Within r2SCAN meta-GGA, Sc2TaRh3 (Cmmm) is found to have a wavelength (dip in reflectance) of 480 nm and a reflectance (dip in reflectance) of 36 %. CsUO3Br (P21/m) was studied in r2SCAN + spin-orbit coupling, where its valence spin splitting equals 0.00 meV, its valence spin splitting coefficient α equals 0.00 eV Å, its conduction spin splitting equals 0.00 meV and its conduction spin splitting coefficient α equals 0.00 eV Å. Within r2SCAN meta-GGA, Dy2RhSi3 (P63/mmc) is found to have an interband ε2 (3 eV) of 13 and an interband ε2 (5 eV) of 9.6. Within r2SCAN meta-GGA, orthorhombic YMn2GeN (#63) (remark: metallic, and in good metals electrons carry most of the heat) is found to have a bulk over shear modulus of 1.56, a longitudinal sound speed of 5.48 km/s, a transverse sound speed of 3.22 km/s, a mean sound speed of 3.57 km/s, a Debye temperature of 431 K and a minimum lattice thermal conductivity of 1.1 W/(m K). Within r2SCAN meta-GGA, tetragonal Sc5Pd4Al (#123) (remark: metallic, and in good metals electrons carry most of the heat) is found to have a bulk over shear modulus of 2.58, a longitudinal sound speed of 5.18 km/s, a transverse sound speed of 2.62 km/s, a mean sound speed of 2.94 km/s, a Debye temperature of 332 K and a minimum lattice thermal conductivity of 0.84 W/(m K). Within r2SCAN meta-GGA, tetragonal SrHg4F10 (#87) is found to have a formation energy of -2.13 eV per atom. Within r2SCAN shifted to the HSE06 gap, orthorhombic CsCdHfF7 (#63) is found to have a refractive index at 589 nm (along a) of 1.53, a refractive index at 589 nm (along b) of 1.52 and a refractive index at 589 nm (along c) of 1.52. Within r2SCAN+rVV10, tetragonal Sr2AgAu3Bi4 (#115) is found to have a states at Fermi level with spin-orbit coupling of 0.24 per eV per atom. Within r2SCAN+rVV10, monoclinic C16H12N2O5Zn (#4) is found to have an elastic constant (C46) of -0.2 GPa. Within r2SCAN meta-GGA, FePt4CuGa2 (P4/mmm) is found to have a resistivity times mean free path along worst axis of 18.8 ×10⁻¹⁶ Ω m² and a spin polarisation of current of 46 %. Within r2SCAN meta-GGA, rhombohedral AgInF6 (#148) is found to have a mean Bader charge (Ag) of 1.65 e, a mean Bader charge (In) of 2.23 e and a mean Bader charge (F) of -0.65 e. Within r2SCAN meta-GGA, Ca8PtSn2 (C2/m) is found to have a states at Fermi level with spin-orbit coupling of 0.31 per eV per atom. Within r2SCAN+rVV10, Sr2Ge2Bi (Cmmm) is found to have a volume of 28.5 Å³ per atom. Hf4ZrRu5 (P4/mmm) was studied in r2SCAN meta-GGA, where its elastic constant (C11) equals 398 GPa, its elastic constant (C12) equals 110 GPa, its elastic constant (C13) equals 109 GPa, its elastic constant (C33) equals 400 GPa, its elastic constant (C44) equals 83.8 GPa and its elastic constant (C66) equals 84.0 GPa. orthorhombic MgB2C2 (#64) was studied in r2SCAN meta-GGA, where its electron density of states mass equals 1.4 m_e, its effective density of conduction states at 300 K equals 4.3e+19 per cm³, its distance to the next conduction band equals 0.00 eV, its hole mass equals 0.64 m_e, its hole density of states mass equals 1.6 m_e and its effective density of valence states at 300 K equals 5e+19 per cm³. Within r2SCAN+U, triclinic Ag2PbPuBr8 (#2) is found to have a calculated least direct gap of 0.34 eV and a calculated band gap with spin-orbit coupling of 0.41 eV. Within r2SCAN meta-GGA, monoclinic NdGeBO5 (#14) is found to have an elastic constant (C46) of -3.6 GPa. Within r2SCAN+rVV10, C12H10N2O3 (P-1) is found to have a formation energy of -0.09 eV per atom. Tl2Cu2ZrSe4 (C2/m) was studied in r2SCAN meta-GGA, where its mean Bader charge (Tl) equals 0.58 e, its mean Bader charge (Cu) equals 0.36 e, its mean Bader charge (Zr) equals 2.01 e and its mean Bader charge (Se) equals -0.98 e. Within r2SCAN+rVV10, orthorhombic La4As3Te (#47) is found to have a mean Bader basin volume (La) of 23.4 Å³, a mean Bader basin volume (As) of 36.6 Å³ and a mean Bader basin volume (Te) of 40.3 Å³. cubic Fr2TlInF6 (#225) was studied in r2SCAN meta-GGA, where its nearest neighbours (In–F) equals 2.08 Å, its nearest neighbours (Tl–F) equals 2.68 Å and its nearest neighbours (Fr–F) equals 3.38 Å. Within r2SCAN meta-GGA, Ni2Pt2Zn3 (C2/m) is found to have a colour CIELAB (L*) of 82, a colour CIELAB (a*) of 0.00, a colour CIELAB (b*) of 5 and a colour CIELAB (C*) of 5. Within r2SCAN + spin-orbit coupling, tetragonal PbCd4O5 (#87) is found to have a r2SCAN gap with the coupling of 0.90 eV. monoclinic Ba12PdPt5 (#12) was studied in r2SCAN+rVV10, where its mean Bader basin volume (Ba) equals 45.2 Å³, its mean Bader basin volume (Pd) equals 42.9 Å³ and its mean Bader basin volume (Pt) equals 43.4 Å³. Experiment gives BeSe (sphalerite, F-43m) a density of 4.315 g/cm³. Experiment gives BeSe (zincblende, F-43m) a bulk modulus of 92 GPa. Within r2SCAN meta-GGA, tetragonal beryllium selenide (#136) is found to have a shear modulus of 38.7 GPa, a Young's modulus of 98.6 GPa, a Poisson ratio of 0.28, a density of 4.06 g/cm³, a hydrostatic bulk modulus of 72.5 GPa and a universal anisotropy index of 0.46. monoclinic TiV2C3 (#12) was studied in r2SCAN meta-GGA, where its unscreened plasma energy of free electrons equals 4.51 eV, its least unscreened plasma energy over polarisations equals 4.28 eV, its lowest plasmon equals 12.64 eV, its sunlight absorbed by an opaque piece equals 47 %, its daylight through a 10 nm film equals 22 % and its width of hyperbolic range equals 0.00 eV. trigonal ordered Hf0.5Ti0.5Sb0.5As0.5 (#164) was studied in r2SCAN meta-GGA, where its unscreened plasma energy of free electrons equals 2.35 eV, its least unscreened plasma energy over polarisations equals 1.94 eV, its lowest plasmon equals 18.32 eV, its sunlight absorbed by an opaque piece equals 48 %, its daylight through a 10 nm film equals 27 % and its width of hyperbolic range equals 0.00 eV. ZnAlSn (P4/nmm) was studied in r2SCAN meta-GGA, where its field gradient Vzz (Zn) equals -1.71 ×10²¹ V/m², its field gradient's asymmetry (Zn) equals 0.00, its quadrupole coupling size (Zn) equals 5.04 MHz, its highest NQR line (Zn) equals 1.51 MHz, its field gradient Vzz (Al) equals 0.90 ×10²¹ V/m² and its field gradient's asymmetry (Al) equals 0.00. Within r2SCAN meta-GGA, monoclinic Ag2Hg7P8Br6 (#12) is found to have an energy above hull of 0.0 meV/atom, a cohesive energy of 2.24 eV/atom, a density of 6.82 g/cm³ and a formation energy with spin-orbit coupling of -0.331 eV/atom. Within r2SCAN meta-GGA, LiGdNiSn (F-43m) is found to have a net magnetic moment of 0.00 μB per atom. Within r2SCAN meta-GGA, tetragonal Y2AgAu3Al4 (#115) is found to have a width of hyperbolic range of 0.00 eV and a mean interband ε2 from 800 to 2500 nm of 28. Within r2SCAN meta-GGA, tetragonal Pd9Au2Sb (#123) is found to have an interband ε2 (3 eV) of 11 and an interband ε2 (5 eV) of 5.3.